Crystal	Space group	Case	Theory	Remark	Result	expt.
trigonal SnGe2SeTe2 (11-20)	P3m1	d_slab = 8.5 Å	PBE	-	surface energy γ 0.2 J m⁻²	-
beta-MoB	-	point defect O_i^{0}, 28 atoms/cell	PBEsol	-	electronic density of states near the Fermi level (within about 0.4 eV) 0.408 states/eV per atom	-
monoclinic GaAl6	C2/m	-	LDA	-	V/N 16 A^3/atom	-
orthorhombic HfSnS4 (110)	Imma	d_slab = 10.2 Å	HSE06@PBE	-	E_vac − E_CBM 4.9 eV	-
FeRh2Sb	I4/mmm	(100) surface, 4.0 Å film	PBE	-	theoretical Eg 0.0 eV	-
columbite-type SnO2 (001)	-	d_slab = 5.3 Å	HSE06@PBE	-	E_vac − E_CBM 6.2 eV	SnO2 (P42/mnm): electron affinity 4.8 eV
TiSnSe2S2	-	two-dimensional structure	PBEsol	doubtful: it includes the strain energy of another functional's geometry	ΔEf -0.7 eV per atom	-
rhombohedral CoCu	R-3m	-	MEAM (force field)	-	V/N 12 A^3/atom	-
monoclinic CrFeB8 (110)	P2/m	d_slab = 9.9 Å	MACE-MPA-0 (machine-learned potential)	-	surface energy γ 2.1 J m⁻²	-
monoclinic Al2B2PN3	Pm	-	PBE+D3(BJ)	doubtful: it includes the strain energy of another functional's geometry	ΔE_mix vs. Pmc21 AlBN2 and Pmc21 AlBP2 372.8 meV atom⁻¹	-
monoclinic Au3In2Sb (010)	C2/m	d_slab = 5.2 Å	PBEsol	-	theoretical Eg 0.0 eV	-
ScInN2	C2/m	(010) surface, 8.2 Å film	PET-OMat-S (machine-learned potential)	-	surface energy γ 2.0 J m⁻²	-
tetragonal LiSc	P4/mmm	-	PBE	-	electronic density of states near the Fermi level (within about 0.4 eV) 1.266 states/eV per atom	-
trigonal Co2NiSi6 (11-20)	P-3m1	d_slab = 3.8 Å	PBEsol	-	surface energy γ 1.8 J m⁻²	-
WC-type NbN (11-20)	P-6m2	d_slab = 10.2 Å	rev-vdW-DF2	-	electronic density of states near the Fermi level (within about 0.2 eV) 0.458 states/eV per atom	-
TiCoSi	P31m	-	PBE+rVV10L	-	electronic density of states near the Fermi level (within about 0.4 eV) 0.743 states/eV per atom	-
monoclinic Sc3In2N5	C2/m	point defect Pb_In, 1-in-6 replacement	HSE06	-	theoretical largest gap near EF 0.993 eV; theoretical HOMO-LUMO gap 0.277 eV; total spin moment ms of the cell 1 Bohr magnetons; max. atomic spin moment ms 0.157 Bohr magnetons	-
LiNbO3-type ZnSnO3 (11-20)	-	d_slab = 10.7 Å	LDA	-	E_vac − E_CBM 6.3 eV	-
Pt3Si2	Cmcm	-	PET-OMat-S (machine-learned potential)	-	G_VRH 71.08 GPa; Young's modulus E in the Hill approximation 190.9 GPa; maximum zone-centre vibrational frequency of the computational cell 375.2 cm⁻¹; Hill-averaged Poisson ratio 0.343; polycrystalline longitudinal elastic wave velocity vl 4.613 km/s; vt (polycrystal) 2.254 km/s	-
cubic SiP2	-	point defect B_P, 1-in-16 replacement	PET-OMat-S (machine-learned potential)	-	ΔE_sub 1.6 eV	-
Ga2InPAs2	I-4m2	(100) surface, 4.0 Å film	PBEsol	-	average distance from each atom to its closest neighbor 2.387 angstrom; slab thickness between the outermost nuclei 4.074 angstrom; separation of the closest pair of atoms 2.277 angstrom	-
o-HfO2	Pca21	-	HSEsol	-	theoretical largest gap near EF 5.969 eV; theoretical HOMO-LUMO gap 5.969 eV	HfO2 (monoclinic, P21/c): band gap 5.8 eV
tetragonal MnNiAl2 (110)	P4/mmm	d_slab = 3.9 Å	LDA	-	E_vac − EF 4.7 eV	-
W2MoSi6	-	slab model of the (001) surface, approximately 10 Å in thickness, {100}-oriented with respect to the parent tetragonal axes	PBE	-	E_vac − EF 4.9 eV	-
MoVTe4	P-6m2	neutral V-on-Te antisite (next to 3 Mo), 24-atom cell	rev-vdW-DF2	-	electronic density of states near the Fermi level (within about 0.4 eV) 0.483 states/eV per atom; spin polarization near EF -11.63 %; total spin moment ms of the cell 3.186 Bohr magnetons; max. atomic spin moment ms 0.801 Bohr magnetons	-
tetragonal In2AlNSb2 (100)	I-4m2	d_slab = 8.2 Å	PBEsol	-	electronic density of states near the Fermi level (within about 0.2 eV) 0.159 states/eV per atom	-
orthorhombic Nb2CN	Imm2	-	PBE	-	theoretical Eg 0.0 eV	-
C15 SrIr2	-	point defect V_Ir^{0}, 24 atoms/cell	r2SCAN	-	average outward movement of the atoms coordinating the defect site 0.094 angstrom; largest displacement magnitude among host-lattice atoms 0.156 angstrom	-
β-AlGaO3	-	-	PET-OMAD-S (machine-learned potential)	-	K0 172 GPa	-
cubic AlGa3P4	P-43m	-	PBE	-	V/N 21 A^3/atom	-
trigonal TiO2 (10-11)	P3121	d_slab = 7.8 Å	PBEsol	-	E_vac − E_CBM 4.6 eV	TiO2 (phase not stated): electron affinity 4.1 eV
rhombohedral YSc2Ga2N5	R-3m	point defect V_N^{0} (next to 3 Ga and 3 Sc), vs. pure elements, 30 atoms/cell	PBEsol	-	formation energy 2.6 eV	-